{"formula": "HfZr2Nb2N5", "sg": "#160", "case": "at 16 gigapascals", "xc": "r²SCAN", "density of states within about 0.2 eV of the Fermi level [states/eV per atom]": 0.321}
{"formula": "HfVSi2", "sg": "#166", "xc": "TPSS", "density of states within about 0.2 eV of the Fermi level [states/eV per atom]": 0.830, "mean Fermi velocity [10⁵ m/s]": 2.718}
{"formula": "Ru2GaBi", "sg": "P21", "xc": "revPBE", "density of states within about 0.2 eV of the Fermi level [states/eV per atom]": 0.784}
{"formula": "DyNbS4", "sg": "#119", "case": "at 3 gigapascals", "xc": "GGA-PBE", "remark": "doubtful", "density of states within about 0.2 eV of the Fermi level [states/eV per atom]": 2.035}
{"formula": "ReRu3", "sg": "#194", "case": "biaxially strained by +2.25% in the (10-10) plane", "xc": "r²SCAN", "density of states within about 0.2 eV of the Fermi level [states/eV per atom]": 0.680}
{"formula": "NiGe", "sg": "Pmmn", "xc": "GGA-PBE", "density of states within about 0.2 eV of the Fermi level [states/eV per atom]": 0.338, "mean Fermi velocity [10⁵ m/s]": 5.607}
{"formula": "HfTa2Nb2Ge5", "sg": "#160", "xc": "r²SCAN", "density of states within about 0.2 eV of the Fermi level [states/eV per atom]": 0.441}
{"formula": "orthorhombic TaNi3", "case": "ε_[001] = -1.2%, uniaxial", "xc": "GGA-PBEsol", "density of states within about 0.2 eV of the Fermi level [states/eV per atom]": 0.611, "energy relative to the unstrained cell [meV/atom]": 1.613, "uniaxial stress, positive in tension [GPa]": -3.493}
{"formula": "CrMnSi2", "sg": "P21", "case": "+3% uniaxial strain along [010]", "xc": "GGA-PBE", "density of states within about 0.2 eV of the Fermi level [states/eV per atom]": 0.806, "spin polarisation near the Fermi level [%]": 5.82, "largest spin moment on one atom [μB]": 1.258, "energy relative to the unstrained cell [meV/atom]": 9.470, "uniaxial stress, positive in tension [GPa]": 8.046}
{"formula": "L10 PtPd", "sg": "P4/mmm", "xc": "r²SCAN", "density of states within about 0.2 eV of the Fermi level [states/eV per atom]": 1.749, "mean Fermi velocity [10⁵ m/s]": 3.404}
{"formula": "PdGeO2", "sg": "R-3m", "case": "+2.4% biaxial strain in the (0001) plane, other dimensions held", "xc": "GGA-PBEsol", "density of states within about 0.2 eV of the Fermi level [states/eV per atom]": 0.619, "mean Fermi velocity [10⁵ m/s]": 2.596, "energy relative to the unstrained cell [meV/atom]": 10.89, "mean in-plane stress, positive in tension [GPa]": 6.151}
{"formula": "AuInTe2", "sg": "#166", "xc": "GGA-PBE", "density of states within about 0.2 eV of the Fermi level [states/eV per atom]": 0.553, "mean Fermi velocity [10⁵ m/s]": 7.836}
{"formula": "Ni3GaC", "sg": "#221", "xc": "GGA-PBEsol", "density of states within about 0.2 eV of the Fermi level [states/eV per atom]": 0.445, "Drude plasma energy (mean over directions) [eV]": 3.983, "resistivity times mean free path, ρλ (mean over directions) [10⁻¹⁶ Ω m²]": 12.10}
{"formula": "HfZrSe4", "case": "two-dimensional (2D) nanosheet, same cell size and shape as HfZrS4", "xc": "GGA-PBEsol", "density of states within about 0.2 eV of the Fermi level [states/eV per atom]": 0.131}
{"formula": "EuZnSi", "sg": "Immm", "xc": "GGA-PBEsol", "density of states within about 0.2 eV of the Fermi level [states/eV per atom]": 1.710, "spin polarisation near the Fermi level [%]": 90.01, "largest spin moment on one atom [μB]": 6.499}
{"formula": "CuSe", "sg": "#129", "xc": "LDA", "density of states within about 0.2 eV of the Fermi level [states/eV per atom]": 0.679, "mean Fermi velocity [10⁵ m/s]": 4.525}